Compound	Case	Method	Remark	Result
Ir growth on Ir(100) by thermal ALD with alternating pulses of Ir(Cp)(COD) and O2	doses: 10 Pa for 2 s then 100 Pa for 10 s, with 5 s purges, cod: 1,5-cyclooctadiene	a mean-field microkinetic model on r2SCAN+rVV10//rev-vdW-DF2 (worse than guessing on published processes)	this model missed its lab check; the model has no sink for the precursor's carbon, so any that stays limits growth; near this end, the cycles swing, perhaps falsely, and their mean is taken	lowest temperature of the ALD window (scanned from 50 to 400 °C) 250 °C
the gas-phase oxygen transfer Rh(Me-amd)(CO)2 + N2O → RhO(Me-amd)(CO)2 + N2	Me-amd: N,N'-dimethylacetamidinate	ωB97X-D3(BJ)	a species has a lower, rearranged form	reaction entropy at 298 K and 1 bar 8.6 J/(mol K); zero-point contribution to the reaction enthalpy -9.5 kJ/mol